Computed values

compound; symmetry; functional; mean Bader basin volume (Eu) [Å³]; mean Bader basin volume (Re) [Å³]; mean Bader basin volume (O) [Å³]
monoclinic Eu3ReO6; P2_1/c, No. 14; r²SCAN; 16.5; 10.6; 13.3